Nb5SiAs2 [I4/mcm], (100) surface, 10.0 Å film / PBEsol / surface energy: 2.1 J/m^2
Sc4NS (010) [C2/m], 6.7 Å film / HSE06 (remark: doubtful: it includes the strain energy of another functional's geometry) / surface energy: 1.5 J/m^2
TaCu2Zn3 [P4/mmm], (110) surface, 8.0 Å film / r2SCAN+SOC (remark: doubtful: it includes the strain energy of another functional's geometry) / surface energy: 1.7 J/m^2
Hg2SiS4 [I-42m], (101) surface, 15.1 Å film / r2SCAN+D3(BJ) (remark: doubtful: it includes the strain energy of another functional's geometry) / surface energy: 0.3 J/m^2
Ba2AuP (11-20) [R-3m], 9.3 Å film / WC (remark: doubtful: it includes the strain energy of another functional's geometry) / surface energy: 0.6 J/m^2
AlP [P42/mnm], (001) surface, 15.6 Å film / PET-OMat-S (machine-learned potential) / surface energy: 0.8 J/m^2
AgIn3 [P-6m2], (11-20) surface, 8.1 Å film / AM05 (remark: doubtful: it includes the strain energy of another functional's geometry) / surface energy: 0.4 J/m^2
ZrMo2SiC4 (11-20) [P3m1], 8.5 Å film / PBEsol / surface energy: 2.2 J/m^2
Mg3AuAg2 [P4/mmm], (101) surface, 9.3 Å film / optB86b-vdW (remark: doubtful: it includes the strain energy of another functional's geometry) / surface energy: 1.2 J/m^2
Y2FeIrGa4 (010) [Amm2], 8.4 Å film / PBEsol (remark: not the ground state) / surface energy: 1.7 J/m^2
SrLaCo (100) [Cmcm], 5.9 Å film / r²SCAN (remark: doubtful: a label or description may not fit the structure that was computed) / surface energy: 0.5 J/m^2
calcium metavanadate (CaV2O6) [C2/c], (001) surface, 11.1 Å film / LDA (remark: doubtful: it includes the strain energy of another functional's geometry) / surface energy: 0.7 J/m^2